Computed values

| Formula | Space group | System | Theory | Remark | Work function φ [eV] |
|---|---|---|---|---|---|
| PtPdZn4 (100) surface | C2/m | 8.1 Å thick film | r²SCAN | - | 3.9 |
| Mn2Ag2AlS6 | - | (010)-cut slab, film thickness ~10 Å, plane indexed on the ordered lattice, O replacing the outermost S atoms | r²SCAN | - | 5.9 |
| Fe5O8 | - | (110)-cut slab, around 10 angstroms thick, outermost oxygen swapped out for sulfur | GGA-PBEsol | - | 5.7 |
| V8Pt | - | (101)-cut slab, ~11 Å thick ({310} of the parent cubic lattice), outermost V replaced by Nb | HSE | - | 3.6 |
| LuCuAs2 (100) surface | P4/nmm | 5.7 Å thick film | mBEEF | - | 4.7 |
| NiAl2 | - | (100)-cut slab, approximately 8 Å in thickness, {100}-oriented with respect to the parent tetragonal axes | r²SCAN+rVV10 | - | 4.7 |
| Y3PdZn3Si2 | P-62m | (10-10) surface, 17.6 Å film | HSE | - | 3.0 |
| Zr3Ti3SiAs2 (10-10) surface | P-62m | 17.9 Å thick film | GGA-PBEsol | - | 3.7 |
| Ta4CoSi | I422 | (100) surface, 12.2 Å film | GGA-PBEsol | - | 3.8 |
| Ni5AsTe2 | I4/mmm | atomically thin sheet, 1 ML | HSE06+D3(BJ) | doubtful | 4.4 |
| Ag2Zn8Ga | C2/m | (001) surface, 6.3 Å film | GGA-PBEsol | doubtful: the k-mesh, or the interpolation on it, may be too coarse | 4.4 |
| Sr2ZnAl3 (010) surface | Cm | 11.7 Å thick film | r²SCAN+D3(BJ) | - | 3.3 |